Computed values

Calculations on monoclinic LiAg2SbSeS3 (space group Pc, No. 7) with DFT-r2SCAN yield a computed energy band gap of 1.06 eV.
Calculations on a cubic MgPdSn(331) slab (space group F-43m, No. 216) with DFT-r2SCAN yield a surface energy σ of 1.00 J/m2.